Calculated properties

Sr4Pt2Cu6PbAs7 [Cm], middle pair | HSE06 hybrid DFT (remark: doubtful: it includes the strain energy of another functional's geometry) | energy of the pair relative to the two isolated defects -0.028 eV
CdAl<sub>8</sub>Mn<sub>3</sub>Si [P1], close pair | DFT (PBEsol) (remark: doubtful: the cells may be in different spin or electronic states, so their differences needn't come from the stated change) | energy of the pair relative to the two isolated defects 0.197 eV
Rh4LiSn7 [P1], middle pair | DFT-LDA (remark: doubtful: it includes the strain energy of another functional's geometry) | energy of the pair relative to the two isolated defects 0.077 eV
ZnBa<sub>2</sub>Si<sub>2</sub>SO<sub>6</sub> [P1], close pair | PBEsol+D3 (remark: doubtful: it includes the strain energy of another functional's geometry) | energy of the pair relative to the two isolated defects 0.661 eV
Ag<sub>15</sub>Pt<sub>19</sub>Zn<sub>2</sub> [Cm], far pair | PET-MAD-S 1.6 (machine-learned potential) (remark: doubtful: the cell, or its vacuum, may be too small for this result) | energy of the pair relative to the two isolated defects -0.106 eV
Al<sub>16</sub>WPd<sub>7</sub> [Fmmm], close pair | revTPSS (remark: doubtful: it includes the strain energy of another functional's geometry) | energy of the pair relative to the two isolated defects -0.581 eV
Ca<sub>3</sub>Na<sub>6</sub>Ge<sub>3</sub>Se<sub>2</sub>Br<sub>16</sub> [P1], close pair | BEEF-vdW (remark: doubtful: it includes the strain energy of another functional's geometry) | energy of the pair relative to the two isolated defects -1.151 eV
Ge3Bi10Se2Te21 [P3], far pair | GAM (remark: doubtful: it includes the strain energy of another functional's geometry) | energy of the pair relative to the two isolated defects -0.283 eV
Cd<sub>2</sub>Sc<sub>25</sub>N<sub>27</sub> [I4/mmm], middle pair | r2SCAN+rVV10 (remark: doubtful: it includes the strain energy of another functional's geometry) | energy of the pair relative to the two isolated defects 0.086 eV
La<sub>3</sub>Sr<sub>3</sub>Na<sub>3</sub>O<sub>2</sub>F<sub>16</sub> [P1], close pair | MS1 (remark: doubtful: it includes the strain energy of another functional's geometry) | energy of the pair relative to the two isolated defects -1.330 eV
Y7Sc7Te2Se12 [R3], far pair | HSE06 hybrid DFT (remark: doubtful: it includes the strain energy of another functional's geometry) | energy of the pair relative to the two isolated defects -0.047 eV
VIn7Se8 [P-6m2], close pair | DFT-LDA (remark: doubtful: it includes the strain energy of another functional's geometry) | energy of the pair relative to the two isolated defects -0.246 eV
NiZr<sub>6</sub>Si<sub>5</sub> [Amm2], middle pair | HISS (remark: doubtful: it includes the strain energy of another functional's geometry) | energy of the pair relative to the two isolated defects 0.742 eV
Ru<sub>17</sub>Zr [C2/m], middle pair | GFN1-xTB (tight binding) | energy of the pair relative to the two isolated defects -0.323 eV
Sn<sub>7</sub>NbIr<sub>4</sub> [Immm], close pair | revTPSS (remark: doubtful: it includes the strain energy of another functional's geometry) | energy of the pair relative to the two isolated defects 0.246 eV
Tl<sub>2</sub>K<sub>4</sub>Rb<sub>2</sub>SeCl<sub>7</sub> [P1], middle pair | r2SCAN+D3(BJ)-ATM (remark: doubtful: it includes the strain energy of another functional's geometry) | energy of the pair relative to the two isolated defects -1.167 eV